the reaction Ir(CH2CHCH2)3* + O* → Ir(CH2CHCH2)2(CH2CCH2)* + OH* on Ir(111) precovered with 7.4 O per nm², 1.61 nm² cell by RPBE//rev-vdW-DF2 (remark: the barrier may be too low, as DFT didn't follow the whole path) -> ETS − EIS, with the reactants adsorbed separately as the initial state 1.05 eV
surface reaction TiI₄* + SiI₃* → TiI₃* + SiI₄* on an Si/Ti-terminated (131) slab of the C54 polymorph of TiSi₂ (axes a < b < c) by rev-vdW-DF2 (remark: this method missed its lab check; only an estimate, as no saddle converged; a reactant or product has no intact minimum) -> ETS − EIS, with the reactants adsorbed separately as the initial state 1.14 eV
Ni(tmeda)Cl₂* + AlI₃* → Ni(tmeda)Cl* + AlClI₃* on NiAl(100) (Al-terminated), tmeda: tetramethylethylenediamine by RPBE//rev-vdW-DF2 (remark: the barrier may be far too high, as the path may not begin at the reactant's lowest pose; only an estimate, as no saddle converged; further bonds break past the saddle) -> ETS − EIS, with the reactants adsorbed separately as the initial state 0.07 eV
reaction Al(C2H5)3Cl* + TiCpCl2* → Ti(C2H5)CpCl2* + Al(C2H5)2Cl* on Al-terminated Al3Ti(110) by r2SCAN+rVV10//rev-vdW-DF2 (remark: the same calculation in rev-vdW-DF2 missed its lab check; may include the slab's own magnetism; only an estimate, as no saddle converged) -> ETS − EIS, with the reactants adsorbed separately as the initial state 1.81 eV
reaction Ru(acac)3* + O* → Ru(CH3C(O)CHC(CH2)O)(acac)2* + OH* on Ru(10-15) precovered with 5.9 O per nm², 1.69 nm² cell, acac: acetylacetonate by RPBE//rev-vdW-DF2 (remark: the layer rearranges into a higher form than its reference, and a lower one may exist; the search may have missed a lower arrangement of the layer) -> ETS − EIS, with the reactants adsorbed separately as the initial state 1.17 eV
surface reaction Pt(C₂H₅)F₅(ads) + H(ads) → PtF₅(ads) + C₂H₆(ads) on Pt(111) by optB88-vdW//rev-vdW-DF2 (remark: the same calculation in rev-vdW-DF2 missed its lab check; only an estimate, as no saddle converged) -> ETS − EIS, with the reactants adsorbed separately as the initial state 1.76 eV
the reaction Cu(hfac)(cod)* + H* → Cu(cod)* + Hhfac* on Al/Cu-terminated θ-CuAl2(101), Hhfac: hexafluoroacetylacetone (enol), cod: 1,5-cyclooctadiene, hfac: hexafluoroacetylacetonate by RPBE//rev-vdW-DF2 (remark: the saddle is only one stage's, and another may be higher; a lower path, on which other bonds change too, may exist; a much lower path may exist; DFT didn't follow the whole path) -> ETS − EIS, with the reactants adsorbed separately as the initial state 2.70 eV
reaction Rh(C2H4)2(Cp)* + H* → Rh(C2H4)2* + CpH* on Rh(211) precovered with 11.2 H per nm², cell cross-section 1.78 nm^2 by RPBE//rev-vdW-DF2 (remark: an adsorbate's ring lies on the surface, and has nearly left its metal; an adsorbed state may be short-lived; only an estimate, as no saddle converged) -> ETS − EIS, with the reactants adsorbed separately as the initial state 0.55 eV
conversion of HfF₂* and H* to HfF* and HF* on the Si-terminated (210) facet of HfSi (unit cell with b < c < a) by RPBE//rev-vdW-DF2 -> ETS − EIS, with the reactants adsorbed separately as the initial state 2.26 eV
conversion of adsorbed RuF₅ and adsorbed AlCl₂ into adsorbed RuF₄ and adsorbed AlCl₂F on Al/Ru-terminated RuAl(110) by RPBE//rev-vdW-DF2 -> ETS − EIS, with the reactants adsorbed separately as the initial state 0.43 eV
reaction Hf(N(CH3)2)3N* + H* → Hf(N(CH3)2)2N* + HN(CH3)2* on Hf/N-terminated HfN(100) by optB88-vdW//rev-vdW-DF2 (remark: the same calculation in rev-vdW-DF2 missed its lab check; a much lower path may exist) -> ETS − EIS, with the reactants adsorbed separately as the initial state 2.33 eV
the reaction NH3* + I* → NH2* + HI* on Si-terminated Mo5Si3(110) by rev-vdW-DF2 (remark: this method missed its lab check) -> ETS − EIS, with the reactants adsorbed separately as the initial state 1.96 eV
reaction Mo((CH3)3CN)2(N(CH3)2)2* + H* → Mo((CH3)3CN)2(N(CH3)2)* + HN(CH3)2* on Si-terminated tetragonal MoSi2(112) precovered with 4.8 H per nm², cell cross-section 1.65 nm^2 by r2SCAN+rVV10//rev-vdW-DF2 (remark: the same calculation in rev-vdW-DF2 missed its lab check on clean surfaces' barriers; the surface itself rearranges) -> ETS − EIS, with the reactants adsorbed separately as the initial state 1.20 eV
reaction between adsorbed cyclopentadienyl and an adsorbed oxygen atom on copper (111) giving cyclo[CCHCHCHCH] and OH (both adsorbed) by optB88-vdW//rev-vdW-DF2 (remark: the same calculation in rev-vdW-DF2 missed its lab check) -> ETS − EIS, with the reactants adsorbed separately as the initial state 1.18 eV
the reaction Ni(CH2CHCH2)(Cp)* + H* → Ni(Cp)* + CH3CHCH2* on Si-terminated NiSi2(111) precovered with 5.2 H per nm², 1.15 nm² cell by rev-vdW-DF2 (remark: this method missed its lab check on clean surfaces' barriers; the barrier may be too high, as the path starts above the reactants' lowest state; a lower path, on which other bonds change too, may exist; the path may rise further; only an estimate, as no saddle converged) -> ETS − EIS, with the reactants adsorbed separately as the initial state 1.82 eV
the reaction Al(C2H5)3* + CuI* → Al(C2H5)3I* + Cu* on Al/Cu-terminated η2-CuAl(001) (axes b < c < a) by r2SCAN+rVV10//rev-vdW-DF2 (remark: the same calculation in rev-vdW-DF2 missed its lab check; only an estimate, as no saddle converged; the top lies below the separated reactants or products) -> ETS − EIS, with the reactants adsorbed separately as the initial state 0.74 eV
the reaction Mo(CH3)Cl4* + H* → MoCl4* + CH4* on Mo(111) by RPBE//rev-vdW-DF2 (remark: the path may rise further; a lower minimum lies just before the saddle; only an estimate, as no saddle converged; further bonds break past the saddle) -> ETS − EIS, with the reactants adsorbed separately as the initial state 0.27 eV
reaction Zr(CH3)* + H* → Zr* + CH4* on Si-terminated ZrSi2(021) (axes c < a < b) by optB88-vdW//rev-vdW-DF2 (remark: the same calculation in rev-vdW-DF2 missed its lab check; only an estimate, as no saddle converged) -> ETS − EIS, with the reactants adsorbed separately as the initial state 1.00 eV
conversion of surface-bound NiCl₂ and BH₂ into surface-bound NiCl and BH₂Cl on Ni(111) by RPBE//rev-vdW-DF2 (remark: only an estimate, as no saddle converged) -> ETS − EIS, with the reactants adsorbed separately as the initial state 0.44 eV
reaction Al(CH3CH(CH2)CH3)3Cl* + ZrCp2Cl* → Zr(CH3CH(CH2)CH3)Cp2Cl* + Al(CH3CH(CH2)CH3)2Cl* on Al-terminated D023-ZrAl3(110) by RPBE//rev-vdW-DF2 (remark: a much lower path may exist; only an estimate, as no saddle converged) -> ETS − EIS, with the reactants adsorbed separately as the initial state 1.73 eV
Co(CH₂CHCH₂)(CO)₃* + H* → Co(CO)₃* + CH₃CHCH₂* on Co/Si-terminated CoSi(100) with 15.4 H/nm² precoverage, cell cross-section 1.56 nm^2 by RPBE//rev-vdW-DF2 (remark: an adsorbed state may be short-lived; the barrier may be too low, as DFT didn't follow the whole path; only an estimate, as no saddle converged; further bonds break past the saddle) -> ETS − EIS, with the reactants adsorbed separately as the initial state 0.70 eV
reaction TiBr₄* + SiCl₃* → TiBr₃* + SiBrCl₃* on Si-terminated TiSi(210) (axes b < c < a) by rev-vdW-DF2 (remark: this method missed its lab check; only an estimate, as no saddle converged; the top lies below the separated reactants or products) -> ETS − EIS, with the reactants adsorbed separately as the initial state 1.34 eV
reaction TaCp(NH)* + H* → Ta(NH)* + CpH* on N-terminated ε-TaN(10-11) by rev-vdW-DF2 (remark: this method missed its lab check; the saddle has no imaginary mode on a rigid slab; the surface itself rearranges; the saddle is only one stage's, and another may be higher; DFT didn't follow the whole path; the saddle is mainly another motion than the bond's breaking) -> ETS − EIS, with the reactants adsorbed separately as the initial state 3.76 eV
Cl* + NH₃* → HCl* + NH₂* on Al-terminated Ni₂Al₃(101̄1) by r2SCAN+rVV10//rev-vdW-DF2 (remark: the same calculation in rev-vdW-DF2 missed its lab check; a lower minimum lies just before the saddle) -> ETS − EIS, with the reactants adsorbed separately as the initial state 1.71 eV